Simulation summary

Formula, Symmetry, Theory, ΔHf [eV atom⁻¹]
LiTiNO, Pmmn, PBEsol, -2.1